Compound & Space group & Case & Functional & Average nearest-neighbor distance [Å] & Film thickness t from the outermost nuclear positions [Å] & Smallest interatomic separation [Å] \\
\hline
Al6P3Sb2As & C2 & (100) surface, 6.1 Å film & PBE & 2.422 & 5.131 & 2.342 \\
orthorhombic intermetallic Ag2CuSn (100) surface & Pmn21, #31 & film thickness 7.1 Å & PBE & 2.837 & 5.095 & 2.777 \\
monoclinic MgCd2Zn3O6 (magnesium cadmium zinc oxide) & C2, #5 & (100)-oriented surface, film thickness 5.1 Å & PBE & 1.951 & 3.362 & 1.881 \\
Ga3Ge2 & R-3m & (10-11) surface, 5.3 Å film & PBE & 2.679 & 2.531 & 2.631 \\